Computed values

DFT-PBEsol gives Sn$_4$GeC$_3$ (space group No. 215) a mean atomic volume of 18.6 A^3/atom.
DFT-PBEsol gives NaMoO$_3$ (space group No. 167) a computed energy gap of 0.00 eV.
DFT-PBEsol gives a neutral vacant N site (Va$_{N}$) (site 2 of 2) in beta-Si$_3$N$_4$ (28-site supercell, μ_N at the N-rich limit) (remark: doubtful) a defect formation enthalpy ΔH$_f$ of 5.55 eV.
DFT (LDA) predicts that a sheet of HfTiS2Se2 (space group Pm) (2 layers) has a work function Φ of 5.63 eV.